Relaxed structures from a DFT study of the gas-phase protolysis SiH2I2 + CH3CH2OH → SiH2IOCH2CH3 + HI

They can include metastable forms and fragments. Learned potentials proposed many of the starting structures.

A free molecule (2 C, 7 H, 1 I, 1 O and 1 Si atoms, singlet), relaxed in ωB97X-D3(BJ):
12
pbc="F F F"
C -1.769 0.591 0.605
H -2.027 1.51 1.154
H -2.323 0.584 -0.346
H -2.093 -0.276 1.201
C -0.275 0.532 0.354
H 0.056 1.403 -0.243
H 0.284 0.551 1.306
O 0.04 -0.674 -0.345
Si 1.515 -0.979 -0.966
H 1.465 -2.313 -1.592
H 1.933 0.078 -1.917
I 3.195 -1.006 0.79
